DFT results

## beta-silicon nitride, P_Si-C_Si, charge 0, spin 1/2, about C1 symmetry, nucleus: N with 1 C at 1.44 Å and 2 Si at 1.75 to 1.76 Å, 1.44 Å from the atom with the most spin
PBEsol on HSE06 geometries results
¹⁴N isotropic hyperfine coupling constant: -2.69 MHz
¹⁴N anisotropic hyperfine constant b (A∥ = a + 2b): 3.41 MHz
¹⁴N nuclear quadrupole coupling constant: -3.03 MHz
integrated spin magnetization in the atom's Voronoi volume: 0.074 electrons

## disilicon dinitride oxide in #36, V_O, charge +1, spin 1/2, about Cs symmetry, nucleus: N with 3 Si at 1.69 to 1.75 Å, 1.69 Å from the atom with the most spin, mean of 2 alike, the lower in isotropic coupling's size of 2 such
r²SCAN on HSE06 geometries results
remark: this charge is never the stable one; in a test radical the isotropic part was over 25% off the all-electron value
¹⁴N isotropic hyperfine coupling constant: 14.4 MHz
¹⁴N anisotropic hyperfine constant b (A∥ = a + 2b): 2.97 MHz

## aluminum nitride, N_Al, charge +1, spin 1/2, about Cs symmetry, nucleus: N with 1 N at 1.44 Å and 3 Al at 1.98 to 2.11 Å, 1.44 Å from the atom with the most spin
HSE06 hybrid DFT results
¹⁴N isotropic hyperfine coupling constant: 0.64 MHz
¹⁴N anisotropic hyperfine constant b (A∥ = a + 2b): 4.13 MHz
¹⁴N nuclear quadrupole coupling constant: 5.97 MHz
EFG asymmetry parameter η: 0.18
integrated spin magnetization in the atom's Voronoi volume: 0.062 electrons
l = 0 projected spin population in the atom's PAW sphere: 0.001 electrons

## wurtzite GaN in P63mc, Li on Ga's site, charge +1, spin 3/2, about Cs symmetry, nucleus: N with 3 Ga at 1.95 Å and 1 Li at 2.20 Å, with the most spin, mean of 3 alike
PBEsol on HSE06 geometries results
remark: a lower, rearranged state exists; the ground state is unsure
¹⁴N isotropic hyperfine coupling constant: 4.11 MHz
¹⁴N anisotropic hyperfine constant b (A∥ = a + 2b): 5.80 MHz
¹⁴N nuclear quadrupole coupling constant: 0.85 MHz
integrated spin magnetization in the atom's Voronoi volume: 0.437 electrons